Calculated properties

According to PBE, a substitutional Sb impurity at the Se site (next to 4 Ga and 2 In) in ordered In0.5Ga0.5Se [P4/mmm] (1/16 substitution) has a lattice constant a of 4.078 Å, a lattice constant c of 5.777 Å, a mean distance from the doped site to its 6 nearest neighbours of 2.925 Å and a change in volume per atom of 0.798 %.